First-principles data

Calculations on a surface Co atom (bonded to 9 Co, and to C of the adsorbate; 0.1 Å above the adsorbate-free surface's top heavy atom; one of 2 alike) beside reacted AlEt3 (split into C4H10Al (on Co) and C2H5 (on Co)) on clean Co(0001) surface (at a coverage of 1.19/nm²) with RPBE ΔSCF on r²SCAN+rVV10 geometries (remark: its lab check passed, but had no case like this; other products may be lower; about the mean of a spin-split line) yield a Co 2p3/2 BE shift from the substrate signal of -0.12 eV.